compound, system, theory, remark, Ga-F distance at the transition state (a bond that the reaction forms) [Å], N-H distance at the transition state (a bond that the reaction forms) [Å], F-H distance at the transition state (a bond that the reaction breaks) [Å], "N-Ga distance at the transition state (a bond that the reaction breaks, shorter of two) [Å]", "N-Ga distance at the transition state (a bond that the reaction breaks, longer of two) [Å]"
"GaN(10-10), with one NH2 on each top Ga and one H on each top N", "etch step *Ga + *NH2 + HF(g) → *Ga-F + NH3(g) (HF turning NH2 into NH3; once the site has reacted with 1 HF), 0.99 nm² cell", r2SCAN+rVV10, the saddle covers only a later part of the step; the saddle may be that of another motion, 5.36, 1.48, 1.02, 2.05, 3.80